First-principles data

formula  symmetry  theory  elastic modulus C$_{33}$ [GPa]  elastic modulus C$_{44}$ [GPa]  VRH Poisson's ratio  aggregate compressional wave velocity V$_P$ [km/s]  polycrystalline shear wave velocity [km/s]  Debye temperature from elastic constants [K]
titanium cobalt silicide TiCoSi  P4/nmm  BEEF-vdW  337.1  77.63  0.274  7.224  4.033  563.5
TlAsSe2  #160  PBEsol  74.87  23.17  0.286  3.229  1.768  201.2